Calculated properties

* Bi2Sb2Se3Te3 in R3m, [1-100] axis strained uniaxially by +1%: SevenNet-l3i5+D3(BJ) (machine-learned potential) strain-induced change in total energy 0.335 meV/atom, longitudinal stress in uniaxial tension (+) or compression (−) 0.366 GPa
* Hg3Cd2ZnS3Te3 in Cm, +1% equibiaxial strain in (001), other strain components zero: PET-OMat-S (machine-learned potential) strain-induced change in total energy 1.733 meV/atom, half-trace of the in-plane stress tensor (compression negative) 0.895 GPa
* h-boron nitride in P63/mmc, [1-100] axis strained uniaxially by -1%: vdW-DF-cx strain-induced change in total energy 2.338 meV/atom, longitudinal stress in uniaxial tension (+) or compression (−) -8.577 GPa
* PtS2 (platinum disulfide) in P-3m1, +1.6% [1-100] uniaxial strain, lateral dimensions fixed: PBE+D3(BJ) strain-induced change in total energy 3.016 meV/atom, longitudinal stress in uniaxial tension (+) or compression (−) 3.581 GPa
* GaSe, sheet, -0.8% biaxial strain in its plane: PET-MAD-S 1.6 (machine-learned potential) strain-induced change in total energy 1.229 meV/atom, avg. in-plane σ_2D (tension > 0) -0.817 N/m
* Mg3Cd3S5Te in P3m1, under +4.5% shear between [0001] and [1-100]: PBEsol strain-induced change in total energy 2.176 meV/atom, tangential stress 0.600 GPa
* GeSiO4 in Cmmm, +3% equibiaxial strain in (001), other strain components zero: SevenNet-l3i5+D3(BJ) (machine-learned potential) strain-induced change in total energy 23.54 meV/atom, half-trace of the in-plane stress tensor (compression negative) 13.29 GPa
* Ta3Zr2HfN6 in Pmm2, -1% isotropic strain within the (010) plane: PET-MAD-S 1.6 (machine-learned potential) strain-induced change in total energy 3.614 meV/atom, half-trace of the in-plane stress tensor (compression negative) -5.327 GPa
* CdZn3Se2Te2 in Pm, -1.2% biaxial strain in the (001) plane: SevenNet-0 (machine-learned potential) strain-induced change in total energy 1.743 meV/atom, half-trace of the in-plane stress tensor (compression negative) -0.831 GPa
* TaTiPb2O6 in P4/mmm, [110] axis strained uniaxially by +1.6%: MACE-MPA-0 (machine-learned potential) strain-induced change in total energy 1.960 meV/atom, longitudinal stress in uniaxial tension (+) or compression (−) 2.969 GPa
* Sn3MgO4, sheet, +0.75% biaxial strain in its plane: PET-OMat-S+D3(BJ) (machine-learned potential) strain-induced change in total energy 1.071 meV/atom, avg. in-plane σ_2D (tension > 0) 0.604 N/m
* corundum-type gallium oxide, +1.6% isotropic strain within the (0001) plane: GFN1-xTB (tight binding) strain-induced change in total energy 4.767 meV/atom, half-trace of the in-plane stress tensor (compression negative) 4.491 GPa